compound, space group, theory, result, measured
Pt-In-Ga compound PtInGa, Pnma, r2SCAN, states at the Fermi level per eV per atom of its element (Pt 5d) 0.23; states at the Fermi level per eV per atom of its element (In 5s) 0.065; states at the Fermi level per eV per atom of its element (In 5p) 0.31; states at the Fermi level per eV per atom of its element (Ga 4s) 0.079; states at the Fermi level per eV per atom of its element (Ga 4p) 0.37, -
layered lithium iron dioxide, R3̄m, r2SCAN+U shifted to the HSE06 gap, refractive index at 589 nm (across c) 2.22; refractive index at 589 nm (along c) 2.02, LiFeO2 (phase not stated): refractive index = 2.14 (at 589 nm)
Au-Al compound Au₄Al, P2₁3, r2SCAN, absorption of a small sphere in water (400 to 700 nm) 16 μm²/μm³; absorption of a small sphere in water (700 to 1350 nm) 3.1 μm²/μm³, -
Zr-Ti-Ir compound Zr₂TiIr₉, P4/mmm, r2SCAN, "electrons per atom (filled shells, Zr 4d) 3.1; band centre from the Fermi level (filled shells, Zr 4d) -3.26 eV; electrons per atom (filled shells, Ti 3d) 2.8; band centre from the Fermi level (filled shells, Ti 3d) -2.56 eV; electrons per atom (filled shells, Ir 5d) 7.9; band centre from the Fermi level (filled shells, Ir 5d) -3.11 eV", -
C₆H₄CuN₅, P1̄, r2SCAN+rVV10, electron mass (at 9° from b) 4.2 m_e; electron mass (at 14° from a) 10 m_e; electron mass (at 2° from the normal to the ab plane) 22 m_e, -
Sr-Ag-Zn-Sn compound SrAgZn₂Sn, Imm2, r2SCAN, states at Fermi level with spin-orbit coupling 0.37 per eV per atom, -
trinickel bis(arsenate), Cmce, r2SCAN+U, mean Bader basin volume (Ni) 8.5 Å³; mean Bader basin volume (As) 7.6 Å³; mean Bader basin volume (O) 12.0 Å³, -
Ta₂Sb₅S₁₂, C2/m, r2SCAN+rVV10, elastic constant (C11) 60.6 GPa; elastic constant (C12) 11.7 GPa; elastic constant (C13) 20.8 GPa; elastic constant (C22) 86.2 GPa; elastic constant (C23) 16.8 GPa; elastic constant (C33) 76.0 GPa, -
YRu, Pm-3m, r2SCAN, formation energy -0.3 eV/atom, -
Ti-Pt-Cu compound Ti₃Pt₄Cu, Pmma, r2SCAN, mean Bader basin volume (Ti) 9.4 Å³; mean Bader basin volume (Pt) 19.8 Å³; mean Bader basin volume (Cu) 11.3 Å³, -
MgMn₂P₂O₈, P1, r2SCAN+U, mean Bader charge (Mg) 1.78 e; mean Bader charge (Mn) 1.59 e; mean Bader charge (P) 3.87 e; mean Bader charge (O) -1.59 e, -
KLiMoCl₆ (potassium lithium molybdenum chloride), Cc, r2SCAN+U+rVV10, mean Bader charge (K) 0.88 e; mean Bader charge (Li) 0.91 e; mean Bader charge (Mo) 2.03 e; mean Bader charge (Cl) -0.64 e, -
Ca₂Ni₄Ge₃ (calcium nickel germanide), Cmce, r2SCAN, nearest neighbours (Ni–Ge) 2.38 Å; nearest neighbours (Ca–Ni) 2.77 Å, -
La6P2Se3S, C2/m, r2SCAN+rVV10, interband ε2 (0.5 eV) 28; interband ε2 (0.75 eV) 11; interband ε2 (1 eV) 3.5; interband ε2 (1.25 eV) 1.8; interband ε2 (1.5 eV) 1.1; interband ε2 (2 eV) 1.2, -
C₁₆H₁₈S₂, P1̄, r2SCAN+rVV10, volume 9 Å³/atom, -
Ta-Zn compound TaZn₂, P6₃/mmc, r2SCAN, mean Bader charge (Ta) 0.63 e; mean Bader charge (Zn) -0.31 e, -